Simulation summary

crystal, system, method, remark, result
hydroxylated m-HfO₂(1̄11) surface with 2.3 nm⁻² terminal and 2.3 nm⁻² bridging OH, "reaction O-H* + ZnMe2 → O-ZnMe* + CH4 (first ligand exchange), 1.31 nm² supercell", HSE06-D3(BJ)//r2SCAN+rVV10, the reference surface relaxed to a lower form, "calculated band gap of the thin slab before the reaction step (surface states included) 5.86 eV; highest occupied level of the slab relative to the vacuum level before the reaction -7.54 eV; lowest unoccupied orbital energy of the unreacted slab on the vacuum scale -1.68 eV; calculated E_LUMO − E_HOMO of the thin slab in the TS configuration (surface states counted) 5.26 eV; calculated final-state band gap E_g of the thin slab (with surface states, without any gas-phase product) 5.46 eV; position of the slab's highest filled level on the vacuum scale following the reaction and release of any volatile product -6.90 eV"
"F/H-terminated AlN(101̄0) (one F per surface Al, one H per surface N)", "etch step *Al + *NH + HF(g) + HF(g) → *Al-F + *NH-H + HF(g) (HF splitting its H-F bond over Al and NH, with a second HF as the proton's relay), 0.93 nm² surface cell", HSE06-D3(BJ)//r2SCAN+rVV10, the product has a lower form, "calculated electronic gap of the thin product slab (surface states included, no gas-phase products present) 6.00 eV; highest occupied eigenvalue of the reacted slab, referenced to the vacuum level, with no gas-phase products present -9.05 eV; lowest unoccupied orbital energy ε_LUMO of the slab relative to E_vac (post-step, any volatile product removed) -3.05 eV"
"amorphous Si₂N₂O with surface concentrations [NH₂] = 1.7 nm⁻², [OH] = 3.4 nm⁻² and [NH] = 3.4 nm⁻²", "etch step (*NH)2(*O)SiF + HF(g) → (*NH)2SiF2 + *OH (HF breaking the Si-O back bond, with a neighbouring group of the surface as the proton's relay), before its 1.64 Å bond breaks, the reacting Si has bonded neighbors F at 1.59 Å, O at 1.64 Å and N at 1.69 and 1.71 Å, simulation cell area 1.18 nm²", r2SCAN+rVV10, "one patch of a glass that a learned potential made; one site of one small amorphous model; the surface is metastable, as it has a lower form", calculated initial thin-slab band gap including surface states 4.44 eV
"hydroxylated monoclinic ZrO2(-111), with 4.5 bridging OH per nm²", "reaction O-H* + AlEt3 → O-AlEt2* + C2H6 (first ligand exchange), 1.33 nm² cell", HSE06-D3(BJ)//r2SCAN+rVV10, -, "calculated band gap of the thin slab before the reaction step (surface states included) 5.54 eV; highest occupied level of the slab relative to the vacuum level before the reaction -7.23 eV; lowest unoccupied orbital energy of the unreacted slab on the vacuum scale -1.68 eV; calculated E_LUMO − E_HOMO of the thin slab in the TS configuration (surface states counted) 3.69 eV; calculated final-state band gap E_g of the thin slab (with surface states, without any gas-phase product) 4.66 eV; position of the slab's highest filled level on the vacuum scale following the reaction and release of any volatile product -6.64 eV"
bare β-Si3N4(0001), "reaction ZrCp(NMe2)3 → Zr(C5H5)(NMe2)2* + NMe2* (dissociative adsorption), 1.50 nm² cell", HSE06-D3(BJ)//r2SCAN+rVV10, -, "calculated band gap of the thin slab before the reaction step (surface states included) 3.77 eV; highest occupied level of the slab relative to the vacuum level before the reaction -6.76 eV; lowest unoccupied orbital energy of the unreacted slab on the vacuum scale -2.99 eV; calculated E_LUMO − E_HOMO of the thin slab in the TS configuration (surface states counted) 2.00 eV; calculated E_gap (thin slab, incl. surface states, products adsorbed) 2.47 eV"
bare GaAs(110), "etch step *AsH + HF(g) → F (on 1 Ga) + *AsH-H (HF splitting its H-F bond; once the site has reacted with 1 HF), 1.35 nm² cell", HSE06-D3(BJ)//r2SCAN+rVV10, "its k-points omit Γ, so the gap may be too wide", "calculated initial thin-slab band gap including surface states 2.06 eV; highest occupied level of the slab relative to the vacuum level before reaction -5.92 eV; slab conduction band minimum (CBM) including surface states, relative to vacuum, before reaction -3.86 eV; calculated thin-slab energy gap at the reaction saddle point, taking surface states into account 2.08 eV; calculated electronic gap of the thin slab model with surface-bound products, counting surface states 2.08 eV"
"SiO₂ (amorphous, F coverage 4.1 nm⁻²)", "etch step (*O)SiF3 + ClF3(g) → *OClF2 + SiF4(g) (ClF3 breaking the last Si-O back bond; once the site has reacted with 2 HF), Si site with initial Si-F bond lengths of 1.56, 1.57 and 1.57 Å and Si-O of 1.60 Å, cleavage of the 1.60 Å bond, 1.45 nm² surface cell", HSE06-D3(BJ)//r2SCAN+rVV10, "one edge is a state of the slab's back; one patch of a glass that a learned potential made; one site of one small amorphous model; the surface is metastable, as it has a lower form", "calculated initial thin-slab band gap including surface states 7.71 eV; highest occupied level of the slab relative to the vacuum level before reaction -9.67 eV; slab conduction band minimum (CBM) including surface states, relative to vacuum, before reaction -1.96 eV; calculated thin-slab energy gap at the reaction saddle point, taking surface states into account 4.68 eV; calculated electronic gap of the thin product slab (surface states included, no gas-phase products present) 4.61 eV; highest occupied eigenvalue of the reacted slab, referenced to the vacuum level, with no gas-phase products present -8.91 eV"
diamond(100)(2×1) with a single H on every dimer atom, "etch step (*C)2(*CH)CH + NF2(g) → (*C)2(*CH)C• + NHF2(g) (NF2• taking H), 1.01 nm² surface cell", HSE06-D3(BJ)//r2SCAN+rVV10, "its k-points omit Γ, so the gap may be too wide", "calculated initial thin-slab band gap including surface states 4.62 eV; highest occupied level of the slab relative to the vacuum level before reaction -5.11 eV; slab conduction band minimum (CBM) including surface states, relative to vacuum, before reaction -0.49 eV; calculated thin-slab energy gap at the reaction saddle point, taking surface states into account 2.52 eV; calculated electronic gap of the thin product slab (surface states included, no gas-phase products present) 3.32 eV; highest occupied eigenvalue of the reacted slab, referenced to the vacuum level, with no gas-phase products present -4.78 eV"
Ge(111) surface with each topmost Ge atom bonded to one H atom, "etch step (*Ge)SiH2(OH) + HF(g) → *GeH + SiH2F(OH)(g) (HF breaking the last Si-Ge back bond), 1.25 nm² surface cell", r2SCAN+rVV10, "its k-points omit Γ, so the gap may be too wide", "calculated initial thin-slab band gap including surface states 1.48 eV; calculated thin-slab energy gap at the reaction saddle point, taking surface states into account 1.50 eV; calculated electronic gap of the thin product slab (surface states included, no gas-phase products present) 1.49 eV"
Si(111) surface with each topmost Si atom bonded to one F atom, "etch step (*Si)2SiF2 + Br2(g) → (*Si)SiBrF2 + *SiBr (Br2 breaking the Si-Si back bond; once the site has reacted with 1 F2), 1.15 nm² surface cell", r2SCAN+rVV10, "an adsorbed atom starts beneath the surface; its k-points omit Γ, so the gap may be too wide", calculated initial thin-slab band gap including surface states 1.47 eV
"hydroxylated β-Ga2O3(010), with 5.8 terminal OH and 5.8 bridging OH per nm²", "etch step *Ga + *OH + HF(g) + HF(g) → *Ga-F + HF(g) + H2O(g) (HF turning OH into H2O, with a second HF as the proton's relay), 1.37 nm² cell", HSE06-D3(BJ)//r2SCAN+rVV10, the saddle covers only a later part of the step, "calculated thin-slab energy gap at the reaction saddle point, taking surface states into account 4.63 eV"
"hydroxylated wurtzite ZnO(10-10), with 3.0 terminal OH, 3.0 bridging OH and 3.0 H2O per nm²", "etch step *Zn + *OH + HF(g) + HF(g) → *Zn-F + HF(g) + H2O(g) (HF turning OH into H2O, with a second HF as the proton's relay), 1.34 nm² cell", HSE06-D3(BJ)//r2SCAN+rVV10, the saddle covers only a later part of the step, "calculated thin-slab energy gap at the reaction saddle point, taking surface states into account 3.11 eV"
bixbyite-phase Y₂O₃(111) with a hydroxyl coverage of 3.1 bridging OH per nm², "reaction OH* + MeOH → OMe* + H2O (surface group's replacement), 1.94 nm² supercell", r2SCAN+rVV10, -, calculated band gap of the thin slab before the reaction step (surface states included) 3.86 eV; calculated E_LUMO − E_HOMO of the thin slab in the TS configuration (surface states counted) 3.88 eV
clean GaP(110), "etch step *PH2 + *PH → *P + PH3(g) (PH3 forming from PH2 and a neighbouring PH; once the site has reacted with 3 HBr), 1.25 nm² surface cell", r2SCAN+rVV10, "its k-points omit Γ, so the gap may be too wide; the initial surface may have a lower form", calculated initial thin-slab band gap including surface states 1.70 eV
"4H-SiC(0001), with one H on each top Si atom", "reaction Si-H* + WF6 → Si-WF5* + HF (ligand exchange on a hydrogen-ended surface), 0.98 nm² cell", HSE06-D3(BJ)//r2SCAN+rVV10, on the hexagonally stacked one of this polytype's two terraces, "calculated band gap of the thin slab before the reaction step (surface states included) 3.44 eV; highest occupied level of the slab relative to the vacuum level before the reaction -6.51 eV; lowest unoccupied orbital energy of the unreacted slab on the vacuum scale -3.07 eV; calculated E_LUMO − E_HOMO of the thin slab in the TS configuration (surface states counted) 2.39 eV; calculated final-state band gap E_g of the thin slab (with surface states, without any gas-phase product) 2.23 eV; position of the slab's highest filled level on the vacuum scale following the reaction and release of any volatile product -6.85 eV"
"hydroxylated Al₂O₃(0001) of the α phase, with 15.3 bridging OH groups per nm²", "reaction O-H* + Ge(OEt)4 → O-Ge(OEt)3* + EtOH (first ligand exchange), 1.37 nm² supercell", HSE06-D3(BJ)//r2SCAN+rVV10, -, "calculated band gap of the thin slab before the reaction step (surface states included) 5.60 eV; highest occupied level of the slab relative to the vacuum level before the reaction -6.36 eV; lowest unoccupied orbital energy of the unreacted slab on the vacuum scale -0.76 eV; calculated final-state band gap E_g of the thin slab (with surface states, without any gas-phase product) 5.43 eV; position of the slab's highest filled level on the vacuum scale following the reaction and release of any volatile product -6.11 eV; lowest unoccupied orbital energy of the slab on the vacuum scale after the step, once any gaseous product has left -0.68 eV"
"bare (100) surface of Si₀.₅Ge₀.₅, p(2×2) reconstructed with tilted dimers", "etch step (*Ge)(*GeF)(*Si)SiF → the surface without it + SiF2(g) (SiF2 leaving, with its neighbour's F; once the site has reacted with 1 F2), 1.22 nm² surface cell", HSE06-D3(BJ)//r2SCAN+rVV10, "for the first to leave a perfect terrace; its k-points omit Γ, so the gap may be too wide; one random arrangement of the alloy", "calculated electronic gap of the thin product slab (surface states included, no gas-phase products present) 0.71 eV; highest occupied eigenvalue of the reacted slab, referenced to the vacuum level, with no gas-phase products present -5.04 eV; lowest unoccupied orbital energy ε_LUMO of the slab relative to E_vac (post-step, any volatile product removed) -4.33 eV"
bare hex-La₂O₃(0001), "etch step SF4(g) → F (on 3 La) + SF3 (on 2 La and 1 O), with the surface's La-O formed (SF4 breaking its S-F bond), 1.20 nm² surface cell", HSE06-D3(BJ)//r2SCAN+rVV10, -, "calculated initial thin-slab band gap including surface states 5.38 eV; highest occupied level of the slab relative to the vacuum level before reaction -6.45 eV; slab conduction band minimum (CBM) including surface states, relative to vacuum, before reaction -1.07 eV; calculated electronic gap of the thin slab model with surface-bound products, counting surface states 4.52 eV"
clean InAs(110), "etch step *In + *AsH2 + HBr(g) → *In-Br + AsH3(g) (HBr turning AsH2 into AsH3; once the site has reacted with 2 HBr), 1.57 nm² surface cell", HSE06-D3(BJ)//r2SCAN+rVV10, "its k-points omit Γ, so the gap may be too wide", "calculated initial thin-slab band gap including surface states 2.03 eV; highest occupied level of the slab relative to the vacuum level before reaction -6.08 eV; slab conduction band minimum (CBM) including surface states, relative to vacuum, before reaction -4.05 eV; calculated electronic gap of the thin product slab (surface states included, no gas-phase products present) 1.92 eV; highest occupied eigenvalue of the reacted slab, referenced to the vacuum level, with no gas-phase products present -6.05 eV; lowest unoccupied orbital energy ε_LUMO of the slab relative to E_vac (post-step, any volatile product removed) -4.13 eV"
clean In₀.₅Ga₀.₅As(110), "etch step *AsH2 + *AsH → *As + AsH3(g) (AsH3 forming from AsH2 and a neighbouring AsH; once the site has reacted with 3 HCl), 1.46 nm² surface cell", HSE06-D3(BJ)//r2SCAN+rVV10, "its k-points omit Γ, so the gap may be too wide; the alloy is an ordered stand-in; the initial surface may have a lower form", "calculated initial thin-slab band gap including surface states 1.72 eV; highest occupied level of the slab relative to the vacuum level before reaction -6.05 eV; slab conduction band minimum (CBM) including surface states, relative to vacuum, before reaction -4.33 eV"
clean GaSb(110), "etch step CH2F2(g) → CH2F (on 1 Sb) + F (on 1 Ga) (CH2F2 breaking its C-F bond), 1.58 nm² surface cell", HSE06-D3(BJ)//r2SCAN+rVV10, "its k-points omit Γ, so the gap may be too wide", "calculated initial thin-slab band gap including surface states 1.67 eV; highest occupied level of the slab relative to the vacuum level before reaction -5.24 eV; slab conduction band minimum (CBM) including surface states, relative to vacuum, before reaction -3.57 eV; calculated thin-slab energy gap at the reaction saddle point, taking surface states into account 1.64 eV; calculated electronic gap of the thin slab model with surface-bound products, counting surface states 1.61 eV"
"InGaZnO₄ (amorphous, bare surface)", "reaction WF6 → WF5* + F* (dissociative adsorption), 1.16 nm² supercell", HSE06-D3(BJ)//r2SCAN+rVV10, one patch of a glass that a learned potential made, calculated band gap of the thin slab before the reaction step (surface states included) 2.99 eV; highest occupied level of the slab relative to the vacuum level before the reaction -8.02 eV; lowest unoccupied orbital energy of the unreacted slab on the vacuum scale -5.03 eV
"GaN(10-10), with one NH2 on each top Ga and one H on each top N", "reaction N-GaMe2* + N → N-GaMe(CH2)* + NH (hydrogen abstraction by a radical; following N-H* + GaMe3 → N-GaMe2* + CH4; the grafted Ga is bonded to one N and one NH2 of the surface), 0.99 nm² cell", HSE06-D3(BJ)//r2SCAN+rVV10, -, "calculated band gap of the thin slab before the reaction step (surface states included) 3.57 eV; highest occupied level of the slab relative to the vacuum level before the reaction -5.83 eV; lowest unoccupied orbital energy of the unreacted slab on the vacuum scale -2.27 eV; calculated E_LUMO − E_HOMO of the thin slab in the TS configuration (surface states counted) 3.34 eV; calculated final-state band gap E_g of the thin slab (with surface states, without any gas-phase product) 3.47 eV; position of the slab's highest filled level on the vacuum scale following the reaction and release of any volatile product -5.79 eV"
"anatase TiO₂(101), fluorinated, with 5.2 terminal F and 5.2 bridging F nm⁻²", "etch step *TiF + *O + HF(g) + H2O(g) → *TiF-F + *O-H + H2O(g), where F is shared with Ti (HF splitting its H-F bond over TiF and O, with H2O as the proton's relay), at a site with one Ti that starts bonded to O at 1.86, O at 1.93, O at 1.93, O at 1.96, O at 2.00 and F at 1.98 Å, 1.16 nm² cell", HSE06-D3(BJ)//r2SCAN+rVV10, the saddle covers only a later part of the step, "calculated thin-slab energy gap at the reaction saddle point, taking surface states into account 4.08 eV"
clean (110)-oriented AlAs surface, "reaction GaCl(g) → GaCl* (adsorption of a growth species), 1.36 nm² supercell", r2SCAN+rVV10, "its k-points omit Γ, so the gap may be too wide", "calculated gap between the slab's highest occupied and lowest unoccupied levels, surface states included, before adsorption 1.85 eV; calculated gap between the highest occupied and lowest unoccupied levels of the slab with the molecule adsorbed 1.83 eV"